1. beta-Si3N4 (0001) surface, 6.0 NH2/nm² + 6.0 NH/nm², reaction N-H* + Hf(MeCp)2Me(OMe) → N-Hf(MeCp)2(OMe)* + CH4 (first ligand exchange), 1.50 nm² slab cell: r²SCAN+rVV10 Hf-N bond length of the newly formed bond in the product 2.10 Å